Computed values

| compound | space group | case | functional | remark | result |
|---|---|---|---|---|---|
| Zn3BeTe4 | I-42m | Al on Zn's site, site 4d at 0 0.5 0.25 | HSE06 | - | (+/-) level relative to the valence band maximum 2.31 eV; (+/-) level's depth below the conduction band minimum 0.47 eV |
| 3R-MoSeS | R3m | F on Se's site | r2SCAN+rVV10 with HSE06 band edges | - | (+/0) level relative to the valence band maximum 0.66 eV; (+/0) level's depth below the conduction band minimum 0.71 eV; (0/-) level relative to the valence band maximum 1.17 eV; (0/-) level's depth below the conduction band minimum 0.20 eV |
| CdPdF<sub>6</sub> | R-3, No. 148 | point defect Y<sub>Cd</sub> | r2SCAN with HSE06 band edges | further charges may be stable | (+/0) level relative to the valence band maximum 2.33 eV; (+/0) level's depth below the conduction band minimum 1.75 eV |
| Cd₄S₂SeTe | I4̄2m | V_Se defect | r2SCAN+rVV10 with HSE06 band edges | further charges may be stable | (2+/0) level relative to the valence band maximum 0.83 eV; (2+/0) level's depth below the conduction band minimum 0.76 eV |
| monoclinic Sc<sub>2</sub>O<sub>3</sub> | - | point defect C<sub>O</sub>, on the 2a site, fractional coordinates 0, 0, 0 | HSE06 | further charges may be stable | (-/2-) level relative to the valence band maximum 2.99 eV; (-/2-) level's depth below the conduction band minimum 2.24 eV |
| BaAg<sub>2</sub>S<sub>2</sub> | P-3m1, No. 164 | point defect V<sub>Ag</sub> | HSE06 | - | (0/-) level relative to the valence band maximum 0.04 eV; (0/-) level's depth below the conduction band minimum 1.92 eV |
| beta-InSe | - | point defect Cl<sub>Se</sub> | HSE06 | - | (+/0) level relative to the valence band maximum 1.18 eV; (+/0) level's depth below the conduction band minimum 0.02 eV |
| Cu2HgGeSeS3 | Cm | interstitial H | HSE06 | - | (+/0) level relative to the valence band maximum 0.94 eV; (+/0) level's depth below the conduction band minimum 0.00 eV |
| MgAl2S4 | Pnma | Al on S's site, site 4c at 0.07 0.25 0.77 | HSE06 | further charges may be stable | (0/-) level relative to the valence band maximum 3.15 eV; (0/-) level's depth below the conduction band minimum 0.91 eV; (-/2-) level relative to the valence band maximum 3.64 eV; (-/2-) level's depth below the conduction band minimum 0.42 eV; (2-/3-) level relative to the valence band maximum 3.68 eV; (2-/3-) level's depth below the conduction band minimum 0.39 eV |
| defect chalcopyrite ZnGa<sub>2</sub>Se<sub>4</sub> | - | point defect Zn<sub>Ga</sub>, Wyck. 2b, frac. coords. 0 0 0.5 | r2SCAN with HSE06 band edges | further charges may be stable | (0/-) level relative to the valence band maximum 0.49 eV; (0/-) level's depth below the conduction band minimum 2.03 eV |
| TiGeO<sub>4</sub> | P2<sub>1</sub>/c, No. 14 | point defect Nb<sub>Ti</sub> | HSE06 | further charges may be stable | (+/0) level relative to the valence band maximum 2.72 eV; (+/0) level's depth below the conduction band minimum 0.50 eV |
| C<sub>12</sub>H<sub>16</sub>CaK<sub>2</sub>N<sub>12</sub>O<sub>16</sub> | C2/m, No. 12 | point defect Ca<sub>K</sub> | r2SCAN+rVV10 with HSE06 band edges | further charges may be stable | (+/0) level relative to the valence band maximum 4.61 eV; (+/0) level's depth below the conduction band minimum 1.59 eV |
| Cd<sub>4</sub>ZnTe<sub>5</sub> | R3m, No. 160 | point defect N<sub>Te</sub>, on the 3a site, fractional coordinates 0, 0, 0.95 | r2SCAN+rVV10 with HSE06 band edges | - | (0/-) level relative to the valence band maximum 0.06 eV; (0/-) level's depth below the conduction band minimum 1.51 eV |
| Sr4RhTaO8 | Cmmm | Li on Sr's site, site 4j at 0 0.15 0.5 | r2SCAN with HSE06 band edges | further charges may be stable | (0/-) level relative to the valence band maximum 0.69 eV; (0/-) level's depth below the conduction band minimum 2.81 eV |
| CaTi<sub>2</sub>O<sub>5</sub> | Pbam, No. 55 | point defect Ni<sub>Ti</sub>, Wyck. 4h, x/a = 0.12, y/b = 0.64, z/c = 0.5 | HSE06 | further charges may be stable | (4+/3+) level relative to the valence band maximum 0.61 eV; (4+/3+) level's depth below the conduction band minimum 3.68 eV; (3+/-) level relative to the valence band maximum 0.77 eV; (3+/-) level's depth below the conduction band minimum 3.52 eV; (-/2-) level relative to the valence band maximum 2.22 eV; (-/2-) level's depth below the conduction band minimum 2.07 eV |
| MgInAlTe<sub>4</sub> | I-4, No. 82 | point defect Be<sub>Al</sub> | r2SCAN+rVV10 with HSE06 band edges | - | (0/-) level relative to the valence band maximum 0.11 eV; (0/-) level's depth below the conduction band minimum 2.07 eV |